amorphous SiO2 with 4.1 OH/nm², band of the antisymmetric Si-C stretch of CH3 bonded to Si (mixed with the skeletal bend at Si bonded to two C, Cl and O; rock of CH3 bonded to Si; one mode per cell) at the reacting site after the step O-H* + SiMe3Cl → O-SiMe2Cl* + CH4, 1.5 nm² per periodic cell by DFT (PBEsol) (remark: not checked against measurements; one small patch, and a learned potential made the glass; the product may have lower forms; rough, from few k-points) => IR band intensity per simulation cell (sum over both field directions parallel to the surface) 140 km/mol
clean Si(001)-(2×1) surface, band of the antisymmetric Si-H stretch of SiH2 bonded to C and Si (one mode per cell) at the reacting site after the step Si2H6(g) → Si2H5* + H* (at the two atoms of one dimer (bare Si and bare C)), 2.4 nm² per periodic cell by r2SCAN+rVV10 (remark: not checked against measurements; this method's intensities are noisy on Si and Ge, and weak ones by twofold or more; the product may have lower forms) => IR intensity per cell with the field normal to the surface 1.5 km/mol
(0001) face of beta-Si3N4 carrying 6.0 NH2 sites and 6.0 NH sites per nm², band of the wag of NH2 bonded to Hf and Si (one mode per cell) at the reacting site after the step N-H* + Hf(NEtMe)4 → N-Hf(NEtMe)3* + HNEtMe, 1.5 nm² per periodic cell by DFT (PBEsol) (remark: not checked against measurements; the product may have lower forms; rough, from few k-points) => IR band intensity per simulation cell (sum over both field directions parallel to the surface) 200 km/mol